First-principles data

| compound | space group | case | functional | remark | hole mass (harmonic mean over directions) [m_e] |
|---|---|---|---|---|---|
| BiCaCs | P4/nmm | at 3 GPa | SG4 | doubtful | 1.200 |
| BiCsTe2 | R3m | - | DFT (LDA) | doubtful | 1.620 |